Computed values

ZrPd2Au (I4/mmm); PET-MAD-S 1.6 (machine-learned potential) (remark: without LO-TO splitting); maximum zone-center phonon frequency (no LO-TO splitting) 171 cm^-1
Y2SnN (P6_3/mmc); GGA-PBEsol (remark: without LO-TO splitting); maximum zone-center phonon frequency (no LO-TO splitting) 411 cm^-1
Pd6Cu2Ge (P-62m); MACE-MPA-0 (machine-learned potential) (remark: without LO-TO splitting); maximum zone-center phonon frequency (no LO-TO splitting) 208 cm^-1
MgZr5Zn4 (P4/mmm); GGA-PBEsol (remark: without LO-TO splitting); maximum zone-center phonon frequency (no LO-TO splitting) 275 cm^-1